First-principles data

We ran finite-field PBEsol on those unreacted O-H bonds that were held in place (3 per cell) around the step O-H* + O-Hf(OH)3* → (O)2Hf(OH)2* + H2O (earlier: HfCl4 binds at O-H and loses Cl as HCl, then H2O replaces the grafted group's Cl with OH, releasing HCl (three times)) on hydroxylated m-HfO2(-111) with 2.3 terminal and 2.3 bridging OH groups per nm² (cell area 1.3 nm²) (remark: not checked against measurements; each bond is taken as a local mode) and found that its summed infrared intensity of their stretches (before the step, field normal to the surface) is 45 km/mol.
We ran finite-field PBEsol on those unreacted O-H bonds that were held in place (13 per cell) around the step O-H* + MoOCl4 → O-MoOCl3* + HCl on hydroxylated α-Al2O3(0001) surface with 15.3 bridging OH groups per nm² (cell area 1.4 nm²) (remark: not checked against measurements; each bond is taken as a local mode) and found that its summed infrared intensity of their stretches (before the step, field normal to the surface) is 76 km/mol.
When those unreacted Si-H bonds that were held in place (9 per cell) around the step SiH2CH3* → SiH* + CH4(g) (at two bonded surface atoms (Si-SiH2CH3 and Si-H)) on otherwise hydrogen-covered silicon (110) face (cell area 1.3 nm²) is calculated with finite-field PBEsol (remark: not checked against measurements; each bond is taken as a local mode), the summed infrared intensity of their stretches (before the step, field normal to the surface) is 56 km/mol.
We ran finite-field PBEsol on those unreacted N-H bonds that were held in place (9 per cell) around the step N-H* + HfCl4 → N-HfCl3* + HCl on GaN(10-10), with one NH2 on each top Ga and one H on each top N (1.0 nm² cell) (remark: not checked against measurements; each bond is taken as a local mode) and found that its summed infrared intensity of their stretches (before the step, field normal to the surface) is 63 km/mol.